compound; space group; case; theory; remark; result
Ru; P63/mmc; randomly placed Ti atoms on Ru sites, 12.0 per 100 lattice sites; DFT (PBEsol); -; electronic density of states at the Fermi energy, N(EF) 0.86 states/(eV atom)
α-Al2O3 (0001) (hydroxylated, bridging OH: 15.3 nm⁻²); -; "surface O atom (bonded to H and 2 Al, and to Ti of the adsorbate; donating 2 H bonds to O; 0.2 Å above the adsorbate-free surface's top heavy atom) beside intact adsorbed Ti(OMe)4, 0.73 nm⁻² coverage"; r2SCAN ΔSCF on r2SCAN+rVV10 geometries; its lab check passed, but had no case like this; "O 1s core-level binding energy (CLBE, from the surface's pre-adsorption vacuum level, aligned to one measured peak) 535.88 eV; O 1s core-level shift with respect to the substrate line 1.64 eV; initial-state contribution to the O 1s core-level shift relative to the substrate peak 1.37 eV; O 1s XPS shift due to final-state effects, measured from the substrate's own peak 0.27 eV"
second intermediate in the aqueous cleavage of the Nb-O bond of NbO(OH)2-ONbO(OH)2 (a cluster model of Nb2O5) by H2O2 (keeping its O-O bond); -; "3 further explicit waters, etchant at 1 mol/L, a path on which the metal first binds the new group; at this point: with the bond whole and a new group other than water on the metal"; ωB97M-V/SMD//B3LYP-D4; -; Wiberg bond index of the Nb–O bond to the leaving group 0.23
4H-SiC; -; Mg on the Si site paired with vanadium on the Si site, 4H polytype, charge -2, spin 1/2, on the quasi-cubic site of Si and the quasi-cubic site of Si, about C1 symmetry, nucleus: Si with 4 C at 1.85 to 1.89 Å, 3.1 Å from the atom with the most spin; DD-PBE0 on HSE06 geometries; -; Voronoi spin population of the atom 0.008 electrons
reactant complex of the gas-phase abstraction Si(CH3)3(N(CH3)2) + O → Si(CH2)(CH3)2(N(CH3)2) + OH; -; spin multiplicity 3; ωB97X-D3(BJ); -; "C–H distance (bond broken in the reaction) 1.10 angstrom; C-H MBO (bond broken on reaction) 0.92; O-H internuclear distance for the bond formed in going from reactants to products 2.74 angstrom; Mayer bond order of the O–H bond formed in the reaction 0.00"
ZB InP; -; P-on-In antisite defect paired with Si on the In site, ground-state configuration in each charge state; hybrid DFT (HSE06); the pair may not be bound; "hydrostatic strain-induced shift in formation energy for charge state q = +3 at ΔV/V = -1.5%, with EF at the valence band maximum -166 meV; hydrostatic strain-induced shift in formation energy for charge state q = +3 at ΔV/V = +1.5%, with EF at the valence band maximum 156 meV; strain-induced change in formation energy of the defect in charge state +3 with the Fermi level at the valence band maximum, most favourable orientation, (001) biaxial strain of -2% -31 meV; strain-induced change in formation energy of the defect in charge state +3 with the Fermi level at the valence band maximum, most favourable orientation, (001) biaxial strain of +2% 547 meV; strain-induced shift in formation energy for the lowest-energy defect orientation, uniaxial stress along [110], -1% strain, q = +3, EF = E_VBM 90 meV; strain-induced shift in formation energy for the lowest-energy defect orientation, uniaxial stress along [110], +1% strain, q = +3, EF = E_VBM 140 meV"
anatase TiO2; I41/amd; Cr on Ti's site, charge 0, spin 1, about C2v symmetry, nucleus: Ti with 6 O at 1.94 to 1.98 Å, 3.75 Å from the atom with the most spin, mean of 2 alike; DD-PBE0 on HSE06 geometries; not checked against measurements; ⁴⁷Ti quadrupolar coupling constant 9.10 MHz
Cl_O defect in a-In-Ga-Zn-O with a cation ratio of In:Ga:Zn = 4:2:3; -; In–O bond distances of 2.07, 2.10 and 2.17 Å at this oxygen site before the defect is introduced; DD-PBE0; "a learned potential made the glass; not checked against measurements; one site in one model"; Fermi level, counted upwards from the conduction band minimum, at which the ion takes two electrons and parts into a neutral O vacancy and a distant ion (charge +1) 0.37 eV
ordered Hf0.5Zr0.5O2; Pc; Ta on the Hf site paired with an O-site vacancy, polar orthorhombic phase, Hf and Zr in alternate (001) planes, charge -2, spin 1/2, on the O site with 1 Hf and 2 Zr at a mean 2.11 Å, about C1 symmetry, nucleus: Zr with 6 O at 2.03 to 2.31 Å, 3.06 Å from the atom with the most spin; DD-PBE0 on HSE06 geometries; "hardly checked against measurements for such a metal; the isotropic part is numerically unsure by about 3 MHz; the isotropic part lacks core polarization"; isotropic ⁹¹Zr HFCC -20.9 MHz
non-crystalline In-Ga oxide of metal composition In:Ga = 1:2; -; "O atom (neighbours Ga at 1.81 Å (which has 4 O), Ga at 1.95 Å (5 O), In at 2.22 Å (6 O); 2.66 Å from the defect) at an O vacancy (charge 0; the missing O was bonded to 1 In and 3 Ga; nearest metals Ga at 1.6 Å, Ga at 1.7 Å, Ga at 2.3 Å, In at 2.7 Å and Ga at 3.2 Å)"; HSE06 on r2SCAN geometries; "such values missed their lab check; a learned potential made the glass; the sign means little, as η is near 1"; "electric quadrupole coupling constant C_Q of the O-17 nucleus -4.26 MHz; asymmetry parameter of the nuclear quadrupole interaction 0.90"
InGaZnO4 (amorphous, low density, 5.53 g/cm³); -; "O atom (neighbours Ga at 1.90 Å (which has 4 O), Zn at 1.96 Å (5 O), In at 2.07 Å (4 O); 2.66 Å from the defect) at an O vacancy (charge 0; the missing O was bonded to 4 In; nearest metals In at 2.0 Å, In at 2.1 Å, In at 2.5 Å, In at 2.5 Å and Ga at 3.5 Å), 1 eV broadening, energies calibrated against the measured ZnO peak"; r2SCAN with half a core hole; "such values missed their lab check; a learned potential made the glass"; "oxygen K-edge XAS onset (0.25 Mb cross-section threshold) 531.22 eV; center of gravity of the O K-edge absorption from 528 to 548 eV 538.51 eV; photon energy of the 1st of 3 absorption maxima at the oxygen K edge 534.7 eV; absorption peak position E_peak at the O K edge (peak 2 of 3) 537.3 eV; photon energy at the 3rd of 3 O K-edge absorption maxima 546.4 eV"
the gas-phase abstraction Rh(EtCp)(cod) + CH3 → Rh(cyclo[C(CHCH3)CHCHCHCH])(cod) + CH4; -; cod: 1,5-cyclooctadiene; PBE0-D3(BJ)//ωB97X-D3(BJ); the same calculation in ωB97M-V missed its lab check on activation energies; ΔH‡ (298 K, doublet path, vs. separated reactants) 22.6 kJ/mol
bare (110)-oriented tantalum surface; -; "surface Ta atom (bonded to H and 10 Ta, and to Si of the adsorbate; level with the adsorbate-free surface's top heavy atom; one of 2 alike) beside the adsorbed product of the step SiH3* → SiH2* + H* (earlier: SiH4 dissociates at its bond to H), 0.81 nm⁻² coverage"; r2SCAN+rVV10; the product may have lower forms; "tantalum–hydrogen bond length 1.95 angstrom; d_min(Ta–Ta) 2.75 angstrom; maximum bond distance r_max(Ta–Ta) 3.59 angstrom; Ta–Si bond length to the adsorbate 2.59 angstrom"
hydroxylated m-HfO2(-111) (2.3 terminal OH nm⁻², 2.3 bridging OH nm⁻²); -; reaction O-H* + AsCl3 → O-AsCl2* + HCl (first ligand exchange), periodic cell with a 1.31 nm² cross section; HSE06-D3(BJ)//r2SCAN+rVV10; "r2SCAN+rVV10 missed its lab check on barriers; the reference surface relaxed to a lower form; the surface rearranged as it relaxed"; "reaction barrier with respect to the adsorbed initial state 0.51 eV; transition-state energy relative to the separated reactants -1.08 eV; reverse energy barrier from the product state before desorption 0.24 eV; overall energy barrier including desorption (largest rise from any state to a subsequent one) 0.71 eV"
amorphous-phase In2O3; -; "In atom (bonded to 6 O; to 5 O without the defect; 2.38 Å from the defect) at interstitial H (charge -1; as a hydroxyl; nearest metals In at 2.4 Å, In at 2.6 Å, In at 2.6 Å, In at 2.9 Å and In at 2.9 Å)"; DFT (r2SCAN); "such values missed their lab check, which had only other elements; a learned potential made the glass; it may ionize in a larger cell; metals trap two of the electrons, and in HSE06 such forms are almost never as stable as charge +1; includes a lasting rearrangement of the glass"; "nuclear quadrupole interaction constant C_Q(¹¹⁵In) 295 MHz; asymmetry parameter of the nuclear quadrupole interaction 0.83"
Tl-substituted 3C-SiC (F-43m) at a doping level of 3.0×10²¹ atoms/cm³ (6.25% of Si lattice positions); -; periodic neutral impurities, r2SCAN lattice of the undoped host, spin-orbit coupling neglected; LAK on r2SCAN geometries; "not checked against measurements; its carriers are neither clearly free nor bound; the valence band edge is ill-defined"; "theoretical mean energy of the minority-spin in-gap impurity band above the valence band maximum 0.16 eV; theoretical minority-spin in-gap impurity band minimum (energy above the VBM) -0.09 eV; theoretical minority-spin in-gap impurity band maximum above the valence band edge 0.41 eV; electron filling of the in-gap impurity band (minority spin) 71 %; Tl contribution to the minority-spin impurity band in the band gap 16 %; combined contribution of the sites adjacent to the Tl dopant to the spin-minority defect band in the gap 37 %"
amorphous In-Ga-Zn oxide (In:Ga:Zn = 1:1:4); -; "O atom (bonded to 2 In and 2 Zn; 2.52 Å from the defect) at interstitial H (charge -1; as H on metal; nearest metals Zn at 1.9 Å, In at 1.9 Å, Zn at 2.2 Å, Zn at 2.5 Å and Zn at 3.2 Å)"; LAK on r2SCAN geometries; "such values missed their lab check; a learned potential made the glass; usually not the lowest form at this charge; includes a lasting rearrangement of the glass"; electric quadrupole coupling constant C_Q of the O-17 nucleus -1.81 MHz
InAl3P4; P-43m; interstitial Cu, an ordered alloy; DD-RSH-CAM; -; closest copper–phosphorus distance, charge state +1 2.35 angstrom
clean Si(100)-p(2×2) with buckled dimers; -; one impact of a neutral 25 eV Kr atom, normal incidence, aimed 0.1 Å from the topmost Si atom, impact parameters 0.10 Å to top-layer Si and 1.82 Å to Si lying 1.4 Å below the top, slab temperature 0 K, at maximum force on the projectile; RPBE on r2SCAN geometries; "not checked against measurements; one trajectory, not a mean"; system potential energy measured from that of the unperturbed target and the free projectile 6.43 eV
Hf(OH)3I + H2O → Hf(OH)4 + HI (gas-phase protonolysis); -; -; ωB97X-D3(BJ); -; "r_Hf–O (new bond in product 1) 1.93 angstrom; Mayer bond index for the Hf-O bond formed in the first product 0.99; Hirshfeld partial charge on the Hf atom of the first product 0.88 e; length of the new hydrogen–iodine bond in the second reaction product 1.61 angstrom; Mayer bond order of the new H-I bond in the second product 0.99"
amorphous Si3N4 terminated with 4.3 F atoms and 4.3 NH groups per nm²; -; "etch step (*N)SiF3 + HF(g) + H2O(g) → *NH + H2O(g) + SiF4(g) (HF breaking the last Si-N back bond, with H2O as the proton's relay; once the site has reacted with 2 HF), reaction site: Si, initial bonds to F: 1.57, 1.57 and 1.58 Å, to N: 1.68 Å, bond broken: 1.68 Å, cell area: 1.16 nm²"; HSE06-D3(BJ)//r2SCAN+rVV10; "r2SCAN+rVV10 missed its lab check on barriers; a higher saddle may lie on the way; its edge-sharing tetrahedra may be unusually reactive; one patch of a glass that a learned potential made; one site of one small amorphous model; the reference surface relaxed to a lower form; the surface is metastable, as it has a lower form"; "activation energy Ea with respect to the adsorbed reactant state 1.13 eV; transition-state energy relative to the separated reactants 0.08 eV; backward activation energy Ea,b (adsorbed products as reference) 1.58 eV; overall energy barrier (largest increase from any state to a subsequent one, including desorption) 1.24 eV"
zircon (ZrSiO4); -; N on the O site paired with an O-site vacancy, q = -1; DFT (r2SCAN); -; "q_Bader(Zr) for one atom 1.7 Å from the defect center 2.58 e; q_Bader(Zr) for one atom 1.8 Å from the defect center 2.59 e; q_Bader(Si) for one atom 2.5 Å from the defect center 1.90 e; average Bader charge of 4 O atoms 2.7 Å from the defect center -1.50 e; q_Bader(Si) for one atom 2.8 Å from the defect center 3.14 e; q_Bader(O) for one atom 3.0 Å from the defect center -1.50 e"
ordered Ga0.5Al0.5Sb; P-4m2; Br on the Sb site, alloy with ordered site occupancies; DD-RSH-CAM; a further charge may be stable; "maximum stable charge state, q_max 2 e; lowest thermodynamically stable charge state 0.00 e"
a 4-atom Cu cluster on TiN(111), with a full layer of F in the places of the next N; -; lowest form found, unreacted with the surface; DFT (PBEsol); "the same calculation in r2SCAN+rVV10 missed its lab check; the intact adatom is only metastable; an idealized termination"; "cluster binding energy per atom vs. separated adatoms on the surface (positive = bound) 1.70 eV; energy to remove one atom from the cluster as an isolated adatom 2.44 eV"
interfacial Ge in the Rh(111)/SiO2(0001) coincidence interface (crystalline SiO2, α-quartz structure, O-terminated); -; 1 solute per 0.81 nm², 13:4 surface unit cell match, twist angle 13.9°, SiO2 strain -1.5% and -1.5%; DFT (PBEsol); "not checked against measurements; an idealized interface, with no sites tried inside the SiO2; may depend strongly on the coverage"; impurity segregation energy from substitutional solution in bulk rhodium, energetically most favourable site (negative if bound) -0.86 eV
a-InGaZnO (In:Ga:Zn = 3:1:1); -; "In atom (bonded to 6 O; to 5 O without the defect; 3.15 Å from the defect) at an O vacancy with one H 3.6 Å away (charge -1; as H on metal; the missing O was bonded to 3 In; the metals nearest to the vacant site are Ga at 1.7 Å, In at 1.7 Å, In at 2.3 Å, In at 3.1 Å and In at 3.1 Å)"; LAK on r2SCAN geometries; "such values missed their lab check, which had only other elements; a learned potential made the glass; it may ionize in a larger cell; metals trap two of the electrons, and in HSE06 such forms are almost never as stable as charge +1"; nuclear quadrupole interaction constant C_Q(¹¹⁵In) 294 MHz
ScSi; Cmcm; Si lattice sites left vacant at random, 12% Si-site defects, equivalent to 6.2 in every 100 lattice sites, spins initialized ferromagnetically; DFT (PBEsol); "from only two cells; relaxed without spin"; electronic density of states at the Fermi energy, N(EF) 0.66 states/(eV atom)
initially bare Mo(100), then modified (added N: 7.6 per nm²); -; recoil ejection of N from the surface, kick along the outward normal to the N atom, which has 4 N-Mo bonds to the surface and lies 0.03 Å below the highest atom, 0.79 nm² cell at 0 K, one trajectory after a recoil of 7.563 eV; r2SCAN molecular dynamics; -; "peak retarding force on the recoiling nitrogen atom 4.61 eV/Å; nitrogen height increase Δh at peak force 1.24 angstrom; polar ejection angle θ as the N clears the surface 31 degrees; surface-parallel component of the N kinetic energy at escape 0.10 eV; substrate kinetic energy as the nitrogen atom escapes from the surface 0.32 eV; max atomic displacement (slab atoms, at the time of N escape) 0.22 angstrom"
transition state of the gas-phase oxidative addition IrCp(CO) + GeH4 → IrH(GeH3)Cp(CO); -; reaction path with spin multiplicity 3; ωB97X-D3(BJ); -; "bond-breaking Ge···H distance 1.66 angstrom; Ge–H Mayer BO (bond being broken) 0.67; incipient Ir–Ge bond distance 2.74 angstrom; Mayer bond order of the forming Ir-Ge bond 0.35; incipient Ir–H bond distance 1.80 angstrom; Mayer bond order of the forming Ir-H bond 0.32"
SiHCl(CH3)2 + Al(CH3)3 → SiH(CH3)3 + Al(CH3)2Cl (gas-phase ligand exchange); -; -; transition-state theory with Eckart tunneling on ωB97M-V//ωB97X-D3(BJ); not checked against measurements; "log10(k∞/cm³ molecule⁻¹ s⁻¹) at 100 °C -26.6; log10(k∞/cm³ molecule⁻¹ s⁻¹) at 200 °C -24.2; log10(k∞/cm³ molecule⁻¹ s⁻¹) at 300 °C -22.5; log10(k∞/cm³ molecule⁻¹ s⁻¹) at 400 °C -21.4"
low-cristobalite SiO2(101) (single-silanol coverage: 4.9 nm⁻²); -; band of the O-H stretch of OH bonded to Si (one mode per cell) at the reacting site after the step O-SiMe3* + BCl3 → O-BCl2* + SiMe3Cl (earlier: SiMe3(NMe2) binds at O-H and loses NMe2 as HNMe2), lateral cell size 1.6 nm²; r2SCAN+rVV10; "such values missed their lab check in r2SCAN+rVV10; the product may have lower forms"; "harm. freq. 3811 cm-1; 0→1 transition wavenumber (Morse oscillator estimate) 3625 cm-1; vibrational wavenumber in the harmonic approximation with hydrogen exchanged for deuterium 2775 cm-1"
Si(OCH3)4 + CH3CH2OH → Si(OCH2CH3)(OCH3)3 + CH3OH (gas-phase protonolysis); -; -; transition-state theory with Eckart tunneling on ωB97M-V//ωB97X-D3(BJ); this method missed its lab check on rates; "high-pressure-limit log₁₀(reaction efficiency per collision) at 100 °C -18.2; high-pressure-limit log₁₀(reaction efficiency per collision) at 200 °C -15.7; high-pressure-limit log₁₀(reaction efficiency per collision) at 300 °C -14.1; high-pressure-limit log₁₀(reaction efficiency per collision) at 400 °C -12.9"